With HSE06, we obtain for Sr2Ag [Pnnm] (at 1 GPa) (remark: doubtful: the k-mesh, or the interpolation on it, may be too coarse) a density of states within about 0.2 eV of the Fermi energy of 0.639 states/eV per atom.

Calculations on MgScRh [I4mm] with r2SCAN yield a volumetric mass density of 5.168 g/cm³, a mean nearest-neighbour distance of 2.712 Å, a lattice constant a of 3.211 Å, a c of 10.73 Å and an avg. NN distance at the Rh site (8 neighbors) of 2.724 Å.

With PBEsol+SOC, we obtain for NiPtF6 [R-3] a largest atomic spin magnetic moment of 1.608 μ_B and a largest single-atom μ_orb (magnitude) of 0.113 μ_B.

With TM, we obtain for Ga2AlAsSb2 [P3m1] (remark: doubtful: the cell isn't fully relaxed) a cell volume per atom of 26.5 A^3/atom.

With r²SCAN+rVV10, we obtain for ZrTiSi [I4/mmm] a density of states within about 0.2 eV of the Fermi energy of 0.909 states/eV per atom.

With PBEsol, we obtain for K2RbScI6 [R3] a formation energy of -1.55 eV/atom.

With PBEsol, we obtain for Cd2MnS3 [P6_3mc] (remark: not the ground state) an incompressibility of 63 GPa.

With PBEsol, we obtain for Pb3SnSe2S2 [C2/m] a G_Hill of 30.55 GPa, an isotropic Young's modulus in the Voigt–Reuss–Hill (VRH) scheme of 77.58 GPa, a Γ-point frequency of the computational cell's topmost phonon branch of 197.4 cm^-1, a mixing energy relative to Pb3SnS4 and Pb3SnSe4 in the C2/m structure of 6.599 meV per atom, a VRH Poisson's ratio of 0.270 and a longitudinal wave velocity of the polycrystalline aggregate of 3.583 km s⁻¹.

With rVV10, we obtain for PbS2 [R-3m] a density of states within about 0.2 eV of the Fermi energy of 0.497 states/eV per atom.

With PET-OMAD-S (machine-learned potential), we obtain for CdZn3S2Se2 [P3m1] a formation energy of -0.69 eV/atom.

Calculations on La2GdAl3Te6 [P1] with PBEsol yield a magnetization M of 0.58 μ_B/atom.

With r2SCAN, we obtain for BaIr2As2 [I4/mmm] (remark: without LO-TO splitting) an ω_max(Γ) of 264 cm^-1.